At the DFT-PBEsol level, ordered In0.5Ga0.5P0.75Sb0.25 (space group Cm) ((010) plane strained biaxially by -3%) shows a volume of 23.9 Å³/atom. According to GW (G0W0@HSE06), KAg3CdC6N6 (space group P312) has a computed smallest direct gap of 5.377 eV.